Computed values

r2SCAN+rVV10 predicts that a C atom (bonded to 3 H and N; one of 6 alike) of intact adsorbed ZrCp(NMe2)3 on bare Ir(111) (coverage 0.98 per nm²) (remark: at best metastable, as a reacted form is lower) has a shortest bond length C-H of 1.09 Å, a longest bond length C-H of 1.11 Å, a bond length C-N of 1.47 Å and a height above the adsorbate-free surface's top heavy atom of 2.8 Å.
r2SCAN+rVV10 gives a C atom (in C11H13Hf; bonded to 3 H and Hf) of reacted HfCp2Me2 (split into C11H13Hf (on O) and CH3 (on Si)) on dried a-SiO2 with strained, exposed Si atoms and 1.4 free OH groups per nm² (coverage 0.69 per nm²) (remark: one small patch, and a learned potential made the glass; the surface is metastable, as it has a lower form; other products may be lower) a shortest bond length C-H of 1.09 Å, a longest bond length C-H of 1.10 Å, a bond length C-Hf of 2.25 Å and a height above the adsorbate-free surface's top heavy atom of 2.9 Å.
r2SCAN+rVV10 gives a C atom (in CH3; bonded to 3 H, and to 2 Ru of the surface) of the adsorbed product of the step AlMe3 → AlMe2* + Me* on adsorbate-free Ru (0001) facet (coverage 0.99 per nm²) (remark: the product may have lower forms) a shortest bond length C-H of 1.10 Å, a longest bond length C-H of 1.16 Å, a shortest bond length C-Ru (to the surface) of 2.18 Å, a longest bond length C-Ru (to the surface) of 2.36 Å and a height above the adsorbate-free surface's top heavy atom of 1.9 Å.
r2SCAN+rVV10 predicts that a C atom (in C4H12NSi; bonded to 3 H and N; one of 2 alike) of the adsorbed product of the step O-H* + SiMe2(NMe2)2 → O-SiMe2(NMe2)* + HNMe2 on hydroxylated (-111) face of monoclinic-phase HfO2 bearing 2.3 terminal and 2.3 bridging OH groups per square nanometer (coverage 0.76 per nm²) (remark: the product may have lower forms) has a shortest bond length C-H of 1.09 Å, a longest bond length C-H of 1.10 Å, a bond length C-N of 1.49 Å and a height above the adsorbate-free surface's top heavy atom of 1.2 Å.